{"compound": "tetragonal Sn2NiSrGe", "space_group": "I4mm, no. 107", "method": "RPA@r²SCAN", "formation energy [eV per atom]": -0.44}
{"compound": "rhombohedral β-CuCNS", "method": "RPA@r²SCAN", "formation energy [eV per atom]": 0.13}
{"compound": "cubic Fe3As", "space_group": "Pm-3n, no. 223", "method": "revTPSS", "formation energy [eV per atom]": -0.10}
{"compound": "tetragonal GaRh2U2", "space_group": "P4/mbm, no. 127", "method": "PBEsol", "formation energy [eV per atom]": -0.33}
{"compound": "tetragonal CoFeNb2Zr2", "space_group": "P4212, no. 90", "method": "MS1", "formation energy [eV per atom]": -0.09}
{"compound": "monoclinic InScSr2Te4", "space_group": "P2/m, no. 10", "method": "mBEEF", "formation energy [eV per atom]": -1.34}
{"compound": "hexagonal YGe", "space_group": "P63/mmc, no. 194", "system": "optimized from the NiAs prototype", "method": "HSE06", "remark": "doubtful: it includes the strain energy of another functional's geometry", "formation energy [eV per atom]": -0.63}
{"compound": "AsSeCl", "space_group": "P21/m", "method": "rev-vdW-DF2", "formation energy [eV per atom]": -0.44}